Li3RuO4 [I-43m]
functional: a study of an altermagnet's splitting in HSE06 (with r2SCAN's k-mesh correction)
remark: from a coarse k-mesh
mean altermagnetic splitting in HSE06: 0.047 eV

V2O3 [Ibca]
functional: a test of r2SCAN+U's magnetic order (no splitting calculated)
mean altermagnetic splitting in HSE06: 0.000 eV

AgFeCl3 [Cc]
functional: a study of an altermagnet's splitting in HSE06 (with r2SCAN+rVV10's k-mesh correction)
remark: from a coarse k-mesh
mean altermagnetic splitting in HSE06: 0.042 eV

orthorhombic CaMoO3
functional: a study of an altermagnet's splitting in HSE06 (with r2SCAN+U's k-mesh correction)
mean altermagnetic splitting in HSE06: 0.007 eV

FeIrBr6 [P-31c]
functional: a test of r2SCAN+U+rVV10's magnetic order (no splitting calculated)
mean altermagnetic splitting in HSE06: 0.000 eV

NaMn2SbTe [P3m1]
functional: a test of r2SCAN+rVV10's magnetic order (no splitting calculated)
mean altermagnetic splitting in HSE06: 0.000 eV

BeFeF5 [C2/c]
functional: a test of r2SCAN+U's magnetic order (no splitting calculated)
mean altermagnetic splitting in HSE06: 0.000 eV

Mn2TlSbTe [Cmcm]
functional: a test of r2SCAN's magnetic order (no splitting calculated)
mean altermagnetic splitting in HSE06: 0.000 eV

Mn2TiO4 [Fddd]
functional: a study of an altermagnet's splitting in HSE06 (with r2SCAN+U's k-mesh correction)
remark: from a coarse k-mesh
mean altermagnetic splitting in HSE06: 0.156 eV

Ca2CoWO6 [P21/c]
functional: a test of r2SCAN+U's magnetic order (no splitting calculated)
mean altermagnetic splitting in HSE06: 0.000 eV

CrBrCl [I41md]
functional: a test of r2SCAN+U's magnetic order (no splitting calculated)
mean altermagnetic splitting in HSE06: 0.000 eV

CsCr2F6 [C2/m]
functional: a test of r2SCAN+U's magnetic order (no splitting calculated)
mean altermagnetic splitting in HSE06: 0.000 eV

FeVO3F [Cc]
functional: a study of an altermagnet's splitting in HSE06 (with r2SCAN+U's k-mesh correction)
remark: from a coarse k-mesh
mean altermagnetic splitting in HSE06: 0.134 eV

NaPbCu2F7 [Cc]
functional: a study of an altermagnet's splitting in HSE06 (with r2SCAN's k-mesh correction)
remark: from a coarse k-mesh
mean altermagnetic splitting in HSE06: 0.041 eV

K3Cu2O4 [Cmcm]
functional: a test of r2SCAN's magnetic order (no splitting calculated)
mean altermagnetic splitting in HSE06: 0.000 eV

LiMnScSe3 [P6322]
functional: a study of an altermagnet's splitting in HSE06 (with r2SCAN+rVV10's k-mesh correction)
mean altermagnetic splitting in HSE06: 0.091 eV